At the HISS level, substitutional N on the O site near the interface of SiO₂ on the polar faces of Al₀.₂₅Ga₀.₇₅N (Al₀.₂₅Ga₀.₇₅N(0001) metal face/a-SiO₂ interface 1, 1.1 Å into the SiO₂, mixed site with 1 Al and 1 Si bonds) (remark: one site in one model; the same calculation in HSE06 missed its lab check) shows a thermodynamic charge transition level ε(+3/+2) referenced to the Al₀.₂₅Ga₀.₇₅N valence band maximum of 0.05 eV, a thermodynamic charge transition level ε(+2/+1) referenced to the Al₀.₂₅Ga₀.₇₅N valence band maximum of 1.07 eV, a thermodynamic charge transition level ε(+1/0) referenced to the Al₀.₂₅Ga₀.₇₅N valence band maximum of 1.92 eV and a thermodynamic charge transition level ε(0/-1) referenced to the Al₀.₂₅Ga₀.₇₅N valence band maximum of 3.20 eV. At the HSE06 level, N vacancy close to the Al₀.₂₅Ga₀.₇₅N(0001)/Al₂O₃ interface (in Al₀.₂₅Ga₀.₇₅N, 0.9 Å from interface 2 (Al₀.₂₅Ga₀.₇₅N (000-1), N face, against Al₂O₃), 1 Al + 3 Ga neighbours) (remark: one site in one model; a metastable level; the defect moves or rebonds away from this site; includes a wider rearrangement of the stack; not converged with the cell's size; this method missed its lab check) shows a thermodynamic charge transition level ε(+3/+2) referenced to the Al₀.₂₅Ga₀.₇₅N valence band maximum of 1.50 eV, a distance below the Al₀.₂₅Ga₀.₇₅N CBM of the Fermi level at which charge states +3 and +2 have equal formation energy of 2.22 eV, a (+3/+2) charge transition level above the VBM of amorphous Al₂O₃ of 2.53 eV and a CTL (+3/+2) depth below the a-Al₂O₃ CBM of 2.91 eV. At the HISS level, substitutional Al on the Si site near the interface of Si₃N₄ on the polar faces of Al₀.₂₅Ga₀.₇₅N (a-Si₃N₄, 2.6 Å from interface 1 on metal-polar Al₀.₂₅Ga₀.₇₅N(0001), site with 4 N neighbours) (remark: one site in one model; a metastable level in HSE06; involves a charge at which the stack's own anions bond to each other; the defect moves or rebonds away from this site; not converged with the cell's size; the same calculation in HSE06 missed its lab check) shows a thermodynamic charge transition level ε(+1/0) referenced to the Al₀.₂₅Ga₀.₇₅N valence band maximum of 1.93 eV.